| formula | space group | system | method | result |
|---|---|---|---|---|
| (10-10)-oriented Na2BaMg(PO4)2 surface | #147 | outermost layer half a plane of BaMg, subsurface O | r2SCAN meta-GGA | outer atoms move out from slab middle (Mg) -0.70 Å; outer atoms move out from slab middle (Ba) -0.31 Å |
| (100)-oriented Sc2IrO6 surface | #136 | outermost layer O, subsurface 2 O | r2SCAN meta-GGA | outer atoms move out from slab middle (O) 0.06 Å |